Simulation summary

We ran LAK on r2SCAN geometries on an In atom (neighbours O at 2.09, 2.16, 2.18, 2.35 and 2.39 Å; nearest metal In at 3.15 Å; 2.32 Å from the defect) at an O vacancy (charge +1; the missing O was bonded to 3 In and 1 Ga; nearest metals In at 2.3 Å, Ga at 2.3 Å, In at 2.4 Å, In at 2.5 Å and In at 3.6 Å) in a-InGaZnO4 at a low density of 4.75 g/cm³ (remark: a learned potential made the glass; this form is never the stable one in HSE06) and found that its Ns↑ − Ns↓ in the atom's PAW sphere is 0.037 electrons, its p-orbital spin population in the atom's PAW sphere is 0.040 electrons and its atomic d spin population ρd within the PAW radius is 0.009 electrons.